Simulation summary

1. B4 ZnO, sulfur–sulfur complex (S_{O}–S_{O}), charge +1, spin 1/2, about Cs symmetry, nucleus: Zn with 3 O at 1.93 to 1.94 Å and 1 S at 2.34 Å, 2.34 Å from the atom with the most spin, mean of 2 alike: DD-PBE0 on HSE06 geometries (remark: this charge is never the stable one; the isotropic part lacks core polarization) ⁶⁷Zn Fermi contact parameter a -6.73 MHz, axial hyperfine parameter b(⁶⁷Zn) (where A∥ = a + 2b) 4.48 MHz
2. wurtzite AlN, zinc–vacancy complex (Zn_{Al}–V_{N}), charge -1, spin 1/2, about Cs symmetry, nucleus: Zn with 3 N at 2.03 to 2.09 Å, part of the defect, 2.86 Å from the atom with the most spin: DD-PBE0 on HSE06 geometries (remark: the isotropic part lacks core polarization) ⁶⁷Zn Fermi contact parameter a 62.9 MHz, axial hyperfine parameter b(⁶⁷Zn) (where A∥ = a + 2b) 4.60 MHz